DFT results

Crystal & Symmetry & System & Method & Density of states within about 0.4 eV of the Fermi level [states/eV per atom] \\
\hline
CsCl-type RhIn & #221 & Ta_{Rh}, 3.12% Ta-doped & r²SCAN & 0.440 \\
BaRh2GaAs (barium rhodium gallium arsenide) & #107 & Hg_{Ga}, 1 of 5 replaced & HSEsol & 0.227 \\